PBE+D4 run on ordered K0.5Na0.5I(11-20) surface (R-3m, #166), 7.1 Å thick finished: calculated direct gap Eg,dir = 3.215 eV
DFT-PBE run on PtSbY (F-43m, #216), Pb_Sb, 1-in-8 replacement finished: unit-cell edge length a = 6.632 Å, doped-site bond distance d_avg, averaged over the 4 nearest neighbours = 2.910 Å, volume change per atom = 0.793 %
RPBE run on O3Te(100) surface (Pnma, #62), 13.2 Å thick (remark: doubtful: it includes the strain energy of another functional's geometry) finished: surface formation energy = 0.89 J/m²
PET-MAD-S 1.6 (machine-learned potential) run on WC-type NNb, Ta_Nb, 1-in-18 replacement finished: ΔE_sub = -0.03 eV
PW91 run on AlCZr2 MAX phase (P63/mmc, #194), B_C, 25% B-doped (remark: doubtful: the average over energy may be far from the value at the Fermi level itself, and can even change the other way) finished: D(E) averaged from about 0.4 eV below to about 0.4 eV above EF = 0.520 states/eV per atom
SevenNet-0 (machine-learned potential) run on CoGe2Pd3Si2 (Pm, #6) finished: formation enthalpy = -0.48 eV atom⁻¹
PBE+D3(BJ) run on Mo2NbSe8W (P3m1, #156) finished: unit-cell edge length a = 3.314 Å, c-axis lattice parameter = 25.34 Å
DFT (LDA) run on WSnS4 (Pmma) (remark: doubtful: it relaxed to a cell whose proportions differ from the given one's by over 8%) finished: formation enthalpy = -0.47 eV atom⁻¹
DFT-PBE run on Ge2Mg6Si(100) surface (Immm, #71), 9.1 Å thick finished: calculated direct gap Eg,dir = 0.348 eV
DFT-PBE run on ilmenite CdO3Sn (remark: doubtful: it includes the strain energy of another functional's geometry) finished: formation enthalpy = -1.34 eV atom⁻¹
DFT-PBEsol run on ordered HgAl1.5In0.5Te4 (C2, #5) finished: calculated density = 5.916 g/cm³, average distance from each atom to its closest neighbor = 2.674 Å, unit-cell edge length a = 8.751 Å, cell parameter along the b axis = 11.84 Å, c-axis lattice parameter = 8.762 Å, lattice parameter β (conventional cell) = 90.04 deg
PBE+D3(BJ) run on Al2PAs (R3m) finished: calculated direct gap Eg,dir = 2.218 eV
HSE06@PBE run on ordered In0.25Al0.75As(010) surface (Cm, #8), 6.1 Å thick finished: CBM depth below vacuum = 4.71 eV
DFT-PBEsol run on ReSTe(001) surface (F-43m, #216), 5.0 Å thick finished: surface formation energy = 0.67 J/m²
DFT (LDA) run on stannite Cu2GeTe4Zn, Cd_Cu, 1-in-8 replacement (remark: doubtful: it includes the strain energy of another functional's geometry) finished: ΔE_sub = -0.03 eV
DFT-r2SCAN run on InGa2Al2Sb5 (Cm) finished: calculated band gap = 0.66 eV
DFT-PBE run on MgZnO2 (R3m), (11-20) surface, 8.2 Å film finished: surface formation energy = 1.09 J/m²
r2SCAN+rVV10 run on SnSi5C6 (C2), neutral C-on-Si antisite (site 1 of 3), 36-atom cell finished: calculated maximum bandgap in the neighbourhood of the Fermi energy = 1.690 eV, calculated gap between the highest occupied and lowest unoccupied levels = 1.690 eV
HSE06@PBE run on Sn4Se5S3 (Cm), sheet, 2 layers finished: calculated band gap = 1.46 eV
PBEsol+D3 run on AuCuSb2(10-10) surface (P-3m1, #164), 7.4 Å thick finished: work function φ = 4.21 eV
DFT-r2SCAN run on Cs2PtC2 (P-3m1), neutral C vacancy, 30-atom cell finished: total magnetization of the cell = 2 μ_B
DFT-PBE run on ordered Hg0.5Zn0.5S(11-20) surface (P3m1, #156), 5.9 Å thick finished: CBM depth below vacuum = 4.10 eV
DFT (LDA) run on CN2Ti2Zr(110) surface (I4mm, #107), 4.4 Å thick finished: D(E) averaged from about 0.2 eV below to about 0.2 eV above EF = 0.478 states/eV per atom
DFT-PBE run on In3N7Sc4 (C2/m, #12), V_In[0] (site 2 of 2), 28-atom cell, μi = μi(pure element) (remark: doubtful) finished: E_f = 4.27 eV